{"compound": "CsBiVCl6", "space_group": "P312, No. 149", "method": "r2SCAN+U+rVV10", "magnetization M [μB per atom]": 0.33}
{"compound": "Y3RuCu2", "space_group": "P4/mmm, No. 123", "method": "r2SCAN", "nearest-neighbour Y–Ru distance [Å]": 2.94, "nearest-neighbour Y–Cu distance [Å]": 2.99}